Computed values

RPBE//rev-vdW-DF2 predicts that the reaction CH3N(CH2)CH2C(CH2)O* → CH2C(CH2)O* + CH3NCH2* on Cu(111) has an energy barrier for the surface reaction from the adsorbed initial state of 1.10 eV.